Simulation summary

Compound & System & Method & Remark & ΔE_def(sheet) [eV] \\
\hline
one Re atom on free-standing graphene with a single C vacancy whose 3 rim atoms are replaced by N & at the transition state for passing through & r2SCAN+rVV10 & - & 4.17 \\
single niobium adatom on suspended monolayer MoS₂ (1H polytype) without defects & at the transition state for passing through & r2SCAN+rVV10 & - & 7.81 \\
one chromium atom on an unsupported 1T-phase ZrS₂ monolayer with one sulfur vacancy on the upper side & at the transition state for passing through & r2SCAN+rVV10 & - & 3.21 \\
one Cu atom on free-standing pristine monolayer h-BN & at the transition state for passing through & r2SCAN+rVV10 & - & 9.88 \\
one Sb atom on free-standing graphene with a six-atom hole (one ring) whose 6 rim atoms each carry one F & at the transition state for passing through & r2SCAN+rVV10 & the highest hop lies on one face, not in the crossing & 2.17 \\
one Sn atom on a free-standing trigonal-prismatic (1H) MoS₂ monolayer missing one S atom from its upper face & at the transition state for passing through & r2SCAN+rVV10 & - & 8.60 \\
single palladium adatom on suspended monolayer MoSe₂ (1H polytype) without defects & at the transition state for passing through & r2SCAN+rVV10 & - & 5.47 \\
one Ti atom on free-standing monolayer 1H-MoSe2 with two neighbouring empty Se columns & at the transition state for passing through & r2SCAN+rVV10 & - & 1.85 \\
one iron atom on free-standing graphene with a six-atom hole (one ring) whose 6 rim atoms each carry one fluorine atom & at the transition state for passing through & r2SCAN+rVV10 & - & 1.99 \\
one Ir atom on a free-standing pristine HfS₂ monolayer with the octahedral 1T structure & at the transition state for passing through & r2SCAN+rVV10 & - & 3.77 \\
one Ni atom on free-standing monolayer h-BN with a 21.8° tilt boundary of pentagons and heptagons, with B-B bonds & at the transition state for passing through & r2SCAN+rVV10 & - & 3.97 \\